According to r2SCAN+rVV10, a C atom (in CO; bonded to O, and to Ru of the surface) of reacted Co(CO)3(NO) (split into C2CoNO3 (on Al and Ru) and CO (on Ru)) on clean (110) surface of RuAl (θ = 1.00 nm⁻²) (remark: other products may be lower) has a d(C–O) of 1.15 Å, an interatomic distance of the C-Ru bond (adsorbate to substrate) of 1.87 Å and a perpendicular height above the outermost heavy atom of the adsorbate-free substrate of 2.0 Å.

According to r2SCAN with HSE06 band edges + a hydrogenic model with r2SCAN's band mass, the point defect H(N) in w-InN (Δμ_H = -0.71 eV, Δμ_N = -0.2 eV, relative to the elemental phases) (remark: an unsure finite-size correction; not checked against measurements) has a formation energy in the +1 charge state with the Fermi level at the valence band maximum of 0.40 eV and a formation energy in the 0 charge state with the Fermi level at the valence band maximum of 1.07 eV.

At the r2SCAN-D4//ωB97X-D3(BJ) level, the gas-phase dissociative electron attachment e⁻ + PO(OMe) → P(OMe) + O⁻ (remark: not checked against measurements) shows a thermochemical threshold at 0 K of 5.52 eV.

According to RPBE//rev-vdW-DF2, the reaction Ta(NH3)F2* → Ta(NH2)(HF)F* on N-terminated ε-TaN(10-11) (remark: only an estimate, as no saddle converged; further bonds break past the saddle) has an intrinsic activation energy of the surface step, from the adsorbed reactant of 2.29 eV.

At the transition-state theory with Eckart tunneling on PW6B95-D3(BJ)//ωB97X-D3(BJ) level, the protonolysis reaction NbCl₅(g) + H₂O₂(g) → Nb(OOH)Cl₄(g) + HCl(g) (remark: the same calculation in ωB97M-V missed its lab check on rates) shows a log10 k_HPL at 100 °C (k in cm³/molecule/s) of -17.0, a log10 k_HPL at 200 °C (k in cm³/molecule/s) of -16.4, a log10 k_HPL at 300 °C (k in cm³/molecule/s) of -15.9 and a log10 k_HPL at 400 °C (k in cm³/molecule/s) of -15.5.

According to harmonic transition-state theory on RPBE//rev-vdW-DF2, CH₂OH* → HCHO* + H* on the Si-terminated Mo₃Si(110) surface has a 200 °C forward rate constant, log10(k/s⁻¹) of 5.8, a 300 °C forward rate constant, log10(k/s⁻¹) of 7.0, a 400 °C forward rate constant, log10(k/s⁻¹) of 7.9 and a base-10 logarithm of the per-site reverse rate constant in s⁻¹ at 300 °C and unit coverages of 7.8.

At the PBE0-D3(BJ) level, gaseous ZnCl shows a permanent dipole moment of 2.68 D, an E(HOMO) of -6.67 eV, a computed HOMO-LUMO energy gap of 3.07 eV, a zero-point vibrational energy of 2.2 kJ/mol, a standard molar entropy S°_m(298 K) of 244 J/(mol K) and a calculated harmonic wavenumber of the strongest IR absorption band of 376 cm-1.

According to transition-state theory on PBE0-D3(BJ) with Lindemann falloff, the gas-phase reaction CH3CH2I → C2H4 + HI (remark: the same calculation in ωB97M-V missed its lab check on main-group rates) has a log10 of the first-order rate constant in s⁻¹ at 300 °C under 100 Pa of N₂ of -5.9.